Formula  Symmetry  Method  Remark  V/N [Å³ per atom]
W₂Cr₃  C2/m, #12  PBEsol  -  13.1
In₄NiSr  Cmcm, #63  PET-OMat-S (machine-learned potential)  -  24.2
Zr₄HfCN₄  Imm2, #44  PBEsol  -  11.9
Sc₅As₄Se  Immm, #71  r²SCAN  -  20.5
GaAgMgBa  R3m, #160  r²SCAN  -  28.4
PdPtZrMg  F4̄3m, #216  EAM (force field)  -  18.3
Ag₃CuBr₂Cl₆  Cm, #8  rev-vdW-DF2  -  24.3
YSrF₅  C2/m, #12  HSE06  -  19.9
Ti₃Zr₃N  P1, #1  BEEF-vdW  -  18.1
Fe4Cu2Al3Ga3  I4/mmm  SevenNet-0 (machine-learned potential)  doubtful: it relaxed to a cell whose proportions differ from the given one's by over 8%  12.4
Y₂AsTe  C2/m, #12  HSE06  -  26.7
Mo₂Ti₃C₅  C2/m, #12  HSEsol  -  9.8